Li₂Ba₂US₅ [C2/m] / r2SCAN shifted to the HSE06 gap / calculated onset above band gap 0.15 eV / onset of direct absorption at 10 per μm 2.95 eV / direct absorption at 589 nm 0.00 per μm / efficiency of an ideal solar cell 0.5 μm thick by direct absorption 13.0 %
bismuth disulfide [C2/m] / r2SCAN shifted to the HSE06 gap + SOC / calculated onset above band gap 0.16 eV / onset of direct absorption at 10 per μm 1.89 eV / direct absorption at 589 nm 19 per μm / efficiency of an ideal solar cell 0.5 μm thick by direct absorption 25.8 %
KSr₂AcSe₄ [P2/m] / r2SCAN+rVV10 shifted to the HSE06 gap / calculated onset above band gap 0.88 eV / onset of direct absorption at 10 per μm 3.51 eV / direct absorption at 589 nm 0.00 per μm / efficiency of an ideal solar cell 0.5 μm thick by direct absorption 4.0 %
CuAuS [Cmcm] / r2SCAN shifted to the HSE06 gap / calculated onset above band gap 0.15 eV / onset of direct absorption at 10 per μm 2.12 eV / efficiency of an ideal solar cell 0.5 μm thick by direct absorption 25.1 %
NaSbTeS [R3m] / r2SCAN+rVV10 shifted to the HSE06 gap / calculated onset above band gap 0.35 eV / onset of direct absorption at 10 per μm 2.09 eV / direct absorption at 589 nm 11 per μm / efficiency of an ideal solar cell 0.5 μm thick by direct absorption 18.3 %
HgMnO₃ [P-1] / r2SCAN+U shifted to the HSE06 gap / calculated onset above band gap 0.14 eV / onset of direct absorption at 10 per μm 3.00 eV / direct absorption at 589 nm 0.00 per μm / efficiency of an ideal solar cell 0.5 μm thick by direct absorption 8.6 %
Sr₆AsP₂N [P2₁/c] / r2SCAN+rVV10 shifted to the HSE06 gap / calculated onset above band gap 0.18 eV / onset of direct absorption at 10 per μm 2.34 eV / direct absorption at 589 nm 3.7 per μm / efficiency of an ideal solar cell 0.5 μm thick by direct absorption 26.6 %
SrYCuTe₃ [P2₁/m] / r2SCAN+rVV10 shifted to the HSE06 gap / calculated onset above band gap 0.95 eV / onset of direct absorption at 10 per μm 2.75 eV / direct absorption at 589 nm 1.3 per μm / efficiency of an ideal solar cell 0.5 μm thick by direct absorption 13.4 %